{"compound": "Zn-doped Σ3 (112)[1-10] symmetric tilt grain boundary in bcc Mo", "system": "substituting on the most open Mo site, one solute atom per 0.73 nm²", "method": "r2SCAN", "remark": "this method missed its lab check", "segregation energy relative to a substitutional site in bulk Mo (negative = favorable segregation) [eV]": 0.00}
{"compound": "InH(NiPr2) + H⁺ + 2e⁻ channel in the electron ionization of gas-phase InH2(NiPr2)", "method": "PBE0-D3(BJ)//ωB97X-D3(BJ)", "remark": "not checked against measurements", "thermodynamic threshold energy at 0 K [eV]": 16.53}
{"compound": "(110) face of bare tungsten", "system": "ordered monolayer of the phosphonic acid C12H27O3P (R-PO(OH)2 → RPO3H* + ½ H2, R = dodecyl), 3.54 molecules per nm², 1 per cell", "method": "rev-vdW-DF2", "remark": "this kind of calculation missed its lab check; such changes were mostly too negative", "ΔWF upon coating [eV]": -2.14}
{"compound": "bromellite (beryllium oxide)", "system": "oxygen vacancies, charge +2, no free-carrier scattering, 1e20 defects/cm³, 300 K, relaxation-time approximation", "method": "PBEsol (partly with r²SCAN force constants) + T-matrix and Boltzmann transport", "remark": "the same calculation in r2SCAN missed its lab check on dopants that give free carriers; the defect's scattering is probably a little low; a lower structure may have been missed; this charge state may not be the stable one", "phonon frequency at 50% thermal conductivity accumulation [THz]": 6.3, "phonon mean-free-path threshold below which 50% of heat conduction occurs [nm]": 73}
{"compound": "gas-phase dissociative ionization e⁻ + GaMe2(SiH3) → GaMe2⁺ + SiH3 + 2 e⁻", "method": "CCSD(T)//ωB97X-D3(BJ)", "remark": "not checked against measurements", "thermodynamic threshold energy at 0 K [eV]": 8.93}
{"compound": "manganese–arsenic neutral-atom pair in isolation", "system": "lowest electronic state found, positive if the As end is positive", "method": "scalar-relativistic r²SCAN", "dipole moment at a separation of 0.6 Å [D]": 0.84, "dipole moment at a separation of 0.7 Å [D]": 1.74, "dipole moment at a separation of 0.8 Å [D]": 0.87, "dipole moment at a separation of 0.9 Å [D]": 0.70, "dipole moment at a separation of 1 Å [D]": -0.31, "dipole moment at a separation of 1.1 Å [D]": 0.00}
{"compound": "gas-phase dissociation InMe(SiH3) → In(SiH3) + CH3", "method": "r²SCAN-D4//ωB97X-D3(BJ)", "remark": "not checked against measurements", "bond dissociation energy at 0 K [eV]": 1.24}
{"compound": "gaseous Cu(CO)2", "system": "name: dicarbonylcopper", "method": "ωB97M-V without VV10//ωB97X-D3(BJ)", "remark": "not checked against measurements", "mean electronic polarisability at zero frequency [Å3]": 15.7}